Al3O2Sc9(02-21) slab (#164) / r2SCAN+rVV10 / E_surf 1.48 J m-2
CoNiSi4 (R-3m), dilute Ir solute / DFT-r2SCAN / enthalpy of solution of Ir -1.54 eV / Ir solution enthalpy at saturation 0.24 eV / volume change per Ir solute atom 7.6 Å³
Zn5Te4S (Imm2) / DFT-HSE06 / calculated minimum direct band gap 1.99 eV / calculated band gap with SOC 1.79 eV
ReTi2(0001) slab (#164) / RPBE (remark: on (0001), nearest to Re and Ti) / dissociative adsorption barrier of gas-phase N2 (RPBE) 0.01 eV
2H-WS2 (P63/mmc) / r2SCAN+D4 / E_form -0.92 eV/atom; vs measured: formation enthalpy -62 kcal/mol (298 K)
Fe8Ga (#148), elements: metals / DFT-r2SCAN / ΔE for the lowest-energy site swap of two unlike atoms 0.09 eV
B4CaFe4(2 1 0) slab (#86) / DFT-r2SCAN / E_surf 2.12 J m-2
CuO6Y3 (#206) / DFT-r2SCAN / cell volume per atom 13.7 Å³ per atom